First-principles data

Compound	System	Method	Remark	Result
regular Ga-O bond near the a-Al2O3/a-InGa3Zn2O8 interface	1.3 Å into the amorphous Al2O3 from interface 1, total charge 0, reaction: among the atoms of Ga-O + H2, a step that breaks H-H and forms O-H and Al-H	HSE06 + transition-state theory with a kT/h prefactor	one path at one site in one model; a more direct path may be much lower; a higher saddle may be missing; not checked against measurements	log10 of the zero-point-corrected forward rate per second (at 125 °C) -5.0; log10 of the zero-point-corrected forward rate per second (at 400 °C) 2.6; log10 of the zero-point-corrected reverse rate per second (at 125 °C) 6.8; log10 of the zero-point-corrected reverse rate per second (at 400 °C) 9.5
vacant O site near the interface of the HfO2/SiO2 stack on the (001) face of Si	0.1 Å into the amorphous HfO2 from interface 2, the first interface of SiO2 with HfO2, total charge +1, reaction: H in the O vacancy → the vacancy + H on a nearby anion	HISS + transition-state theory with a kT/h prefactor	one path at one site in one model; not checked against measurements	log10 of the zero-point-corrected forward rate per second (at 125 °C) -13.1; log10 of the zero-point-corrected forward rate per second (at 400 °C) -2.3
a Si dangling bond (backed by three Si) near the interface of HfO2 on Si(001)	0.7 Å into the Si from interface 2, the lower (001) face of Si against HfO2, total charge 0, reaction: Si• + H2 → Si-H + H	r²SCAN+rVV10 + transition-state theory with a kT/h prefactor	one path at one site in one model; the released atom ends up bonded, not free; the same calculation in HSE06 missed its lab check	log10 of the zero-point-corrected forward rate per second (at 125 °C) 2.6; log10 of the zero-point-corrected forward rate per second (at 400 °C) 7.0; log10 of the zero-point-corrected reverse rate per second (at 125 °C) 2.5; log10 of the zero-point-corrected reverse rate per second (at 400 °C) 7.0
dangling bond on a silicon atom with two Si and one O nearest neighbors, in the vicinity of the Al2O3/Si(001) interface	0.6 Å into the Si from interface 2, the lower (001) face of Si against Al2O3, total charge +1, reaction: Si-H + H on an anion → bare Si + H2	HISS + transition-state theory with a kT/h prefactor	one path at one site in one model; the reactants have a lower arrangement; the same calculation in HSE06 missed its lab check	log10 of the zero-point-corrected forward rate per second (at 125 °C) 8.0; log10 of the zero-point-corrected forward rate per second (at 400 °C) 10.2
O vacancy near the interface of monoclinic HfO2(001) on amorphous SiO2	5.9 Å into the monoclinic HfO2 from interface 1, total charge 0, reaction: among the atoms of the O vacancy + H2, a step that breaks Hf-H, Hf-H and Hf-H and forms Hf-H and Hf-H	r²SCAN + transition-state theory with a kT/h prefactor	one path at one site in one model; a more direct path may be much lower; not checked against measurements	log10 of the zero-point-corrected forward rate per second (at 125 °C) 10.5; log10 of the zero-point-corrected forward rate per second (at 400 °C) 11.7
SiO2 on strained Si0.75Ge0.25(001), lattice-matched in-plane to Si	Si dangling bond (backed by two Si and one Ge, a centre of the Pb family) near the interface, 0.9 Å into the Si0.75Ge0.25 from interface 1, total charge 0, reaction: Si• + H2O → Si-OH + H	r²SCAN+rVV10 + transition-state theory with a kT/h prefactor	one path at one site in one model; the released atom ends up bonded, not free; not checked against measurements	log10 of the zero-point-corrected forward rate per second (at 125 °C) 2.8; log10 of the zero-point-corrected forward rate per second (at 400 °C) 7.2
V_O near the a-HfO2/a-InGaZn4O7 interface	1.0 Å into the amorphous HfO2 from interface 1, total charge +1, reaction: H in the O vacancy → the vacancy + H on a nearby anion	r²SCAN + transition-state theory with a kT/h prefactor	one path at one site in one model; not checked against measurements	log10 of the zero-point-corrected forward rate per second (at 125 °C) -2.3; log10 of the zero-point-corrected forward rate per second (at 400 °C) 4.2
a C dangling bond (backed by three Si) near the interface of SiO2 on the polar faces of 4H-SiC	0.8 Å into the 4H-SiC from interface 2, the C face, (000-1), of 4H-SiC against SiO2, total charge 0, reaction: C-H + HF → C-F + H2	RPBE + transition-state theory with a kT/h prefactor	one path at one site in one model; not checked against measurements	log10 of the zero-point-corrected forward rate per second (at 125 °C) -52.2; log10 of the zero-point-corrected forward rate per second (at 400 °C) -25.4; log10 of the zero-point-corrected reverse rate per second (at 125 °C) -27.0; log10 of the zero-point-corrected reverse rate per second (at 400 °C) -10.4
Ge2O≡Si• center near the interface of HfO2/SiO2 with Si0.75Ge0.25(001) coherently strained to Si	0.4 Å into the Si0.75Ge0.25 from interface 4, the lower (001) face of Si0.75Ge0.25 against SiO2, total charge 0, reaction: Si• + HCl → Si-Cl + H	LC-ωPBE + transition-state theory with a kT/h prefactor	one path at one site in one model; the released atom ends up bonded, not free; not checked against measurements	log10 of the zero-point-corrected forward rate per second (at 125 °C) -0.5; log10 of the zero-point-corrected forward rate per second (at 400 °C) 5.2
near-interfacial N-centered dangling bond (back-bond atoms: 2 Si) in a nitrided-SiO2-on-Si(110) structure	0.3 Å into the amorphous SiO2 from interface 2, total charge 0, reaction: N-H → bare N + H in a nearby bond	HISS + transition-state theory with a kT/h prefactor	one path at one site in one model; not checked against measurements	log10 of the zero-point-corrected forward rate per second (at 125 °C) -28.2; log10 of the zero-point-corrected forward rate per second (at 400 °C) -11.2; log10 of the zero-point-corrected reverse rate per second (at 125 °C) -1.2; log10 of the zero-point-corrected reverse rate per second (at 400 °C) 4.8
N(Si)2 dangling-bond defect near the Si(001)/Si3N4 interface	3.3 Å into the amorphous Si3N4 from interface 1, total charge 0, reaction: N-H + H′2 → N-H′ + HH′	HISS + transition-state theory with a kT/h prefactor	one path at one site in one model; not checked against measurements	log10 of the zero-point-corrected forward rate per second (at 125 °C) -26.3; log10 of the zero-point-corrected forward rate per second (at 400 °C) -10.0; log10 of the zero-point-corrected reverse rate per second (at 125 °C) -30.0; log10 of the zero-point-corrected reverse rate per second (at 400 °C) -12.2
V_O near the a-HfO2/a-In2O3 interface	2.0 Å into the amorphous HfO2 from interface 1, total charge +1, reaction: H in the O vacancy → the vacancy + H on a nearby anion	HISS + transition-state theory with a kT/h prefactor	one path at one site in one model; not checked against measurements	log10 of the zero-point-corrected forward rate per second (at 125 °C) -8.2; log10 of the zero-point-corrected forward rate per second (at 400 °C) 0.6